Simulation summary

When a 2D sheet of molybdenum disulfide (two layers, turned 180°, S over S) is calculated with LDA, the valence band maximum below the vacuum level is 5.9 eV.
We ran rev-vdW-DF2 on a sheet of WO2 (two layers, turned 180°, O over O) and found that its bilayer E_bind per unit area is 0.204 J/m2.
We ran r2SCAN on trigonal AlB2N3 [P3m1] and found that its a is 2.752 Å, its c-axis lattice parameter is 6.763 Å, its ρ is 3.392 g/cm³, its average nearest-neighbor distance is 1.593 Å and its average nearest-neighbor distance around Al (CN = 4) is 1.793 Å.
We ran PBE on Zn2SSe [Pmc21] and found that its calculated energy band gap is 1.5 eV.
When trigonal ZrSnSe4 [P3m1] is calculated with PET-OMat-S+D3(BJ) (machine-learned potential), the mean atomic volume is 25 A^3/atom.
We ran r2SCAN+rVV10 on a 2D sheet of Cr2Se2Te (remark: doubtful) and found that its valence band maximum below the vacuum level is 5.6 eV.
We ran EAM (force field) on trigonal Fe2Co2NiPd [P3m1] (1 + 1 superlattice) and found that its mean atomic volume is 12 A^3/atom.
We ran PBE on orthorhombic ordered GaSb0.5As0.5 [Pmn21] (2 + 2 superlattice) and found that its ρ is 5.191 g/cm³, its average nearest-neighbor distance is 2.542 Å, its a is 4.241 Å, its b-axis lattice constant is 8.498 Å, its c-axis lattice parameter is 5.966 Å and its average nearest-neighbor distance around Sb (CN = 4) is 2.668 Å.
When trigonal ordered Ga0.5Al0.5N [P3m1] is calculated with HSE06@PBE, the calculated energy band gap is 4.2 eV.
When TiMo2RuCN [Imm2] (1 + 1 superlattice) is calculated with r2SCAN, the mean atomic volume is 12 A^3/atom.
We ran PBE+rVV10L+U on a 2D sheet of MnBi2Te4 and found that its E_vac − E_CBM is 4.0 eV.
When rhombohedral ordered Hg0.5Zn0.5Se [R3m] is calculated with PBE, the mean atomic volume is 27 A^3/atom.